When the reaction C2H5S* → C2H5* + S* at a full inhibitor layer of diethyl sulfide (bound by Et2S → C2H5S* + C2H5*; 2.6 per nm²) on bare Mo(110) (1.54 nm² cell) is calculated with transition-state theory on optB88-vdW//r2SCAN+rVV10 (remark: r2SCAN+rVV10 missed its lab check on layers' densities and losses; other bonds change too; the reference surface relaxed to a lower form), the Arrhenius activation energy of the forward reaction at 250 °C is 0.40 eV, the log10 k_fwd (k_fwd in s⁻¹) at 250 °C is 9.6 and the log10(r_fwd / s⁻¹) per site at 250 °C, reverse reaction neglected is 9.6.
We ran B2GP-PLYP-D3(BJ)//ωB97X-D3(BJ) on the gas-phase dissociative electron attachment e⁻ + WOF → WF⁻ + O (remark: not checked against measurements) and found that its thermodynamic threshold energy at 0 K is 6.71 eV.
When a surface Si atom (bonded to H, Si and Ge, and to O of the adsorbate; level with the adsorbate-free surface's top heavy atom) beside reacted SOCl2 (split into ClOS (on Si) and Cl (on Ge)) on H-terminated Si0.5Ge0.5(100)-(2×1) (one H per dimer atom) (areal coverage of 0.82 per square nanometer) is calculated with r2SCAN+rVV10 (remark: one random arrangement of the alloy; other products may be lower), the d(Si–H) is 1.49 Å, the internuclear distance of the silicon-silicon bond is 2.34 Å, the d(Si–Ge) is 2.39 Å and the d(Si–O_ads) is 1.68 Å.
When P on O's site in alpha-quartz GeO2 in P3121 is calculated with HSE06 hybrid DFT (remark: an unsure finite-size correction; a charge may not be stable; the host's gap may be too narrow; not checked against measurements), the (+5/+4) transition level above the valence band is 1.30 eV and the (+5/+4) transition level below the conduction band is 4.56 eV.
When the reaction O-H* + HfCl4 → O-HfCl3* + HCl on OH-terminated 4H-SiC(0001) (one OH per surface Si atom) (supercell area 0.98 nm², p_gas = 10 Pa) is calculated with transition-state theory on optB88-vdW//r2SCAN+rVV10 (remark: r2SCAN+rVV10 missed its lab check on sticking probabilities; an unconfirmed saddle; on the hexagonally stacked one of this polytype's two terraces; with estimated vibrations), the Arrhenius parameter Ea for the rate constant from the adsorbed state at 250 °C is 0.32 eV, the log10 of the first-order rate constant for reaction of the adsorbed species, in s⁻¹, at 250 °C is 10.8, the log10 kr (reverse reaction, kr in s⁻¹) at 250 °C is 5.1 and the log10 of the reaction probability at 250 °C is 0.0.
We ran LAK on r2SCAN geometries on a Ga atom (bonded to 4 O; 2.48 Å from the defect) at an O vacancy (charge +2; the missing O was bonded to 1 In and 2 Ga; nearest metals In at 2.3 Å, Ga at 2.5 Å, Zn at 2.9 Å, Ga at 3.1 Å and Ga at 3.5 Å) in underdense amorphous InGaZnO4 of density 5.53 g/cm³ (remark: such values missed their lab check; a learned potential made the glass) and found that its ⁷¹Ga QCC (C_Q) is 19.4 MHz.
We ran rev-vdW-DF2//r2SCAN+rVV10 on the reaction [C2H3O2]* + HfCp(NMe2)3 → NMe2* + [C2H3O2]Hf(C5H5)(NMe2)2* (HfCp(NMe2)3 = (cyclopentadienyl)tris(dimethylamido)hafnium) at a full inhibitor layer of acetic acid (bound by AcOH → C2H3O2* + ½ H2; 7.6 per nm²), less one molecule per cell, on bare Ru(0001) (1.57 nm² cell) (remark: not checked against measurements; from a constrained structure, not a true saddle) and found that its ΔE‡ relative to the separated reactants is 3.66 eV and its transition-state energy relative to the adsorbed state is 4.19 eV.
When an O vacancy with added S near the interface of amorphous HfO2 on amorphous InGa3Zn2O8 (0.2 Å into the amorphous HfO2 from interface 1) is calculated with HISS (remark: one site in one model; one charge is only metastable; the glass itself may hold the carrier; includes a wider rearrangement of the stack; its depth differs with its charge; the same calculation in HSE06 missed its lab check), the +4/+3 trap level above the valence band edge of amorphous InGa3Zn2O8 is 4.18 eV.
We ran RPBE//rev-vdW-DF2 on the reaction Ru(Me-amd)2(CO)2* → Ru(CH3NC(CH3)NCH2)(Me-amd)(CO)2* + H* on Ru/Si-terminated CsCl-type RuSi(110) (Me-amd: N,N'-dimethylacetamidinate) (remark: no saddle, and the path may rise further; the reactant is unbound in this method, so this means little) and found that its proposed-path barrier height above the adsorbed initial state is 0.55 eV.
When an In atom (bonded to 4 O; 2.52 Å from the defect) at interstitial H (charge -1; as H on metal; nearest metals Ga at 1.5 Å, Zn at 2.5 Å, In at 2.5 Å, Ga at 3.0 Å and Zn at 3.4 Å) in amorphous phase of In-Ga-Zn-O with 1:3:2 cation stoichiometry is calculated with r2SCAN meta-GGA (remark: such values missed their lab check, which had only other elements; a learned potential made the glass; usually not the lowest form at this charge), the quadrupole coupling constant C_Q of ¹¹⁵In is 231 MHz and the electric field gradient asymmetry parameter is 0.56.
When an O atom (bonded to 2 In and 1 Ga; 3.59 Å from the defect) at interstitial H (charge -1; as a hydroxyl; nearest metals Ga at 2.7 Å, In at 2.7 Å, In at 2.8 Å, In at 2.9 Å and In at 3.1 Å) in amorphous In-Ga-Zn oxide (In:Ga:Zn = 2:2:1) is calculated with r2SCAN meta-GGA (remark: not checked against measurements; a learned potential made the glass; metals trap two of the electrons, and in HSE06 such forms are almost never as stable as charge +1; without the cell's charged background, about 0.2 eV higher per unit of positive charge; with the core hole its sign may differ), the ΔEB(O 1s, initial state) with respect to the pristine-film O average is -0.23 eV and the O 1s binding energy shift in the initial-state approximation, relative to the same atom without the defect is 0.04 eV.
We ran r2SCAN meta-GGA on elemental silicon in Fd-3m (relaxed (111)[11-2] shear, constant hydrostatic P = 4 GPa, stress and strain measured from the pressurized state) and found that its d(Si–Si) (most elongated Si–Si bond, shear strain γ = 17.5%) is 2.356 Å, its d(Si–Si) (most elongated Si–Si bond, shear strain γ = 21%) is 2.360 Å, its d(Si–Si) (most elongated Si–Si bond, shear strain γ = 24.5%) is 2.364 Å, its d(Si–Si) (most elongated Si–Si bond, shear strain γ = 28%) is 2.368 Å, its d(Si–Si) (most elongated Si–Si bond, shear strain γ = 31.5%) is 2.372 Å and its d(Si–Si) (most elongated Si–Si bond, shear strain γ = 35%) is 2.378 Å.
When the reaction Hf* + F* + Sn(acac)2(g) → Hf(acac)* + SnF(acac)(g) at the added Hf atom (originally bonded to 6 F) on HfF4(100) with one added HfF4 unit (1.52 nm² cell) is calculated with HSE06-D3(BJ)//r2SCAN+rVV10 (remark: not checked against measurements), the reaction energy ΔE for taking up the ligand is -1.35 eV.
We ran ωB97X-D3(BJ) on gaseous WF5(SMe)⁻ (doublet, anion of: pentafluoro(methanethiolato)tungsten) and found that its largest ∠F–W–S is 179 degrees.
When a system of two uncharged La atoms in free space (unrestricted formalism, lowest electronic state obtained) is calculated with scalar-relativistic r2SCAN, the total spin squared ⟨S²⟩ at an interatomic distance of 0.8 Å is 2.03, the total spin squared ⟨S²⟩ at an interatomic distance of 0.9 Å is 2.01, the total spin squared ⟨S²⟩ at an interatomic distance of 1 Å is 2.01, the total spin squared ⟨S²⟩ at an interatomic distance of 1.1 Å is 2.01, the total spin squared ⟨S²⟩ at an interatomic distance of 1.2 Å is 0.00 and the total spin squared ⟨S²⟩ at an interatomic distance of 1.3 Å is 2.73.
We ran LDA on r2SCAN+rVV10 geometries on O on the N site at the 180° domain boundary on the (10-10) plane in wurtzite AlN (IDB*-type inversion domain wall (zigzag), defect in the +1 charge state, areal defect density 1/93 Å⁻²) (remark: not checked against measurements; uncorrected for its images' field, which can attract the wall) and found that its defect–wall interaction energy, with attraction counted as positive is 0.133 eV and its magnitude of the defect energy difference between the two domains is 0.000 eV.
When the gas-phase reaction dmbd → CH3C(CH2)C(CH2)CH2 + H (dmbd: 2,3-dimethylbutadiene) is calculated with optB88-vdW//PBE0-D3(BJ) (remark: not checked against measurements), the enthalpy of reaction at 298 K is 368.8 kJ mol⁻¹.
We ran DFT (PBEsol) on an isolated Cu adatom at an Ti-alloyed A-type step edge on Cu(111) (Ti in alternate edge sites) (remark: the same calculation in r2SCAN+rVV10 missed its lab check on metal adatoms; the added element's arrangement is assumed) and found that its E_ads at the step foot (vs. free atom, negative = bound) is -3.892 eV.
We ran rev-vdW-DF2 on the cyclo[CH2CHCHCHCHCH] surface species on rhodium (111) (remark: this method missed its lab check) and found that its E_f (vs. CH4(g), H2(g)) is 4.05 eV.
When an In atom (bonded to 6 O; 3.93 Å from the defect) at interstitial H (charge -1; as H on metal; nearest metals Ga at 1.6 Å, Ga at 2.4 Å, Ga at 2.7 Å, Ga at 2.8 Å and Zn at 3.4 Å) in amorphous In-Ga-Zn oxide (In:Ga:Zn = 1:2:1) is calculated with r2SCAN meta-GGA (remark: such values missed their lab check, which had only other elements; a learned potential made the glass; usually not the lowest form at this charge), the quadrupole coupling constant C_Q of ¹¹⁵In is 134 MHz and the electric field gradient asymmetry parameter is 0.83.
When a Ga atom (neighbours O at 1.80, 1.88, 1.88 and 1.90 Å; nearest metal Zn at 3.04 Å) in amorphous gallium-zinc oxide (2:1 Ga:Zn) (quenched structure 2, no defects) is calculated with HSE06 ΔSCF on r2SCAN geometries (remark: not checked against measurements; a learned potential made the glass), the ΔBE(Ga 2p) relative to the Ga mean in the defect-free film is -0.21 eV.
When tricarbonyl(trimethylenemethane)ruthenium adsorbed on a full inhibitor layer of bis(dimethylamino)dimethylsilane (bound by SiMe2(NMe2)2 + H* → SiC4H12N* + C2H7N; 1.4 per nm²) on Cu2O(100) with 5.6 bridging OH per nm² (a model of copper's native oxide) (1.43 nm² cell, gas at 10 Pa) is calculated with transition-state theory on rev-vdW-DF2//r2SCAN+rVV10 (remark: not checked against measurements; with estimated vibrations), the log₁₀ of the equilibrium fractional surface coverage of the undissociated molecule at 250 °C, reactions excluded is -9.7.
When the reaction Ge2H6(g) + H* → GeH3* + GeH4(g) (exchange with a surface group; the two bonds swap partners) at a surface Si atom on H-covered Si(001)-(2×1) whose reaction site has one P atom directly underneath (surface cell area 2.36 nm²) is calculated with HSE06-D3(BJ)//r2SCAN+rVV10 (remark: not checked against measurements; its electronic state is in doubt), the E_ads of the unreacted molecule (negative = bound) is -0.52 eV, the E_rxn (separated products vs. separated reactants) is -0.25 eV, the E_rxn with the gaseous product still adsorbed, relative to the separated reactants is -0.58 eV and the energy needed to release the adsorbed product into the gas phase is 0.33 eV.
We ran r2SCAN+rVV10 on SiMe3(NH2) adsorbed on hydroxylated α-Al2O3(0001), with 15.3 bridging OH per nm² (non-dissociative adsorption, θ = 0.73 nm⁻²) and found that its deformation energy of the substrate is 0.06 eV, its adsorbate strain energy (distortion/interaction analysis) is 0.05 eV, its interaction energy of the deformed adsorbate and surface is -0.81 eV and its non-local van der Waals contribution to the adsorption energy is -0.31 eV.
When the etch step (*O)3Si(CH3) + H2O(g) → (*O)2Si(CH3)(OH) + *OH (H2O breaking the Si-O back bond) on α-cristobalite SiO2(101) with 4.9 single silanols per nm² (1.63 nm² cell) is calculated with rev-vdW-DF2//r2SCAN+rVV10 (remark: not checked against measurements), the adsorption energy ΔE_ads of the unreacted species (more negative = more strongly bound) is -0.56 eV, the reaction energy from separated reactants to product is -0.05 eV and the ΔEr for the best of the sites examined (separated reactants to product) is -0.12 eV.
When an O atom (bonded to 3 Ga; 3.96 Å from the defect) at interstitial H (charge -1; as H on metal; nearest metals Ga at 1.6 Å, Ga at 2.0 Å, Ga at 2.7 Å, Ga at 2.8 Å and Ga at 3.2 Å) in amorphous-phase Ga2O3 is calculated with r2SCAN meta-GGA (remark: not checked against measurements; a learned potential made the glass; usually not the lowest form at this charge; without the cell's charged background, about 0.2 eV higher per unit of positive charge; with the core hole its sign may differ), the ΔEB(O 1s, initial state) with respect to the pristine-film O average is 0.03 eV and the O 1s binding energy shift in the initial-state approximation, relative to the same atom without the defect is 0.04 eV.
When the gas-phase dissociative ionization e⁻ + AlCl2(NCO) → AlCl(NCO)⁺ + Cl + 2 e⁻ is calculated with CCSD(T)//ωB97X-D3(BJ) (remark: not checked against measurements), the thermodynamic threshold energy at 0 K is 12.74 eV.
When substitutional N at the O site in a-InGaZnO with In:Ga:Zn = 4:2:3 (EF − E_CBM = 0, vs. ½N2 and ½O2) is calculated with HISS (remark: a learned potential made the glass; not checked against measurements, and a related check on crystals missed; a single hole may be bound too weakly), the site-to-site standard deviation of the formation energy in charge state 0 is 0.26 eV.
We ran ωB97M-V//ωB97X-D3(BJ) on gaseous SnCl2(NEtMe) (name: dichloro(ethylmethylamido)tin) (remark: the ion is at best metastable) and found that its energy change of the cation on relaxation from the neutral geometry is -0.98 eV.
When the reaction H* + H* → H2(g) (recombinative desorption) at two neighbouring top atoms (Ga-H and Ga-H) on H-covered GaN(0001), strained by +1.5% in its plane (H-covered to 0.75 monolayer, 1.08 nm² periodic surface cell) is calculated with r2SCAN+rVV10, the zero-point energy correction to the activation energy is -0.09 eV and the zero-point energy correction to the reaction energy to the separated products is -0.14 eV.
We ran r2SCAN+rVV10 in VASP on Mo(NtBu)2(NMe2)2 adsorbed on amorphous HfO2 with 6.7 OH per nm² (non-dissociative adsorption, θ = 0.42 nm⁻²) (remark: not checked against measurements; one small patch, and a learned potential made the glass; at best metastable, as a reacted form is lower in r2SCAN+rVV10) and found that its adsorption energy, defined as E(adsorbate/surface) − E(surface) − E(free adsorbate) is -1.73 eV.
When the entrance-channel complex of the gas-phase IrCl(CO)2 + HCl → IrHCl2(CO)2 oxidative addition (S = 0) is calculated with ωB97X-D3(BJ), the entropy minus the summed entropies of the isolated reactants, all at 1 bar and 298 K is -147.9 J/(mol K), the r_Cl–H (extra reactant–reactant bond) is 2.07 Å, the Mayer bond order for the additional inter-reactant Cl-H bond is 0.15 and the Hirshfeld fragment charge (first reactant) is -0.18 e.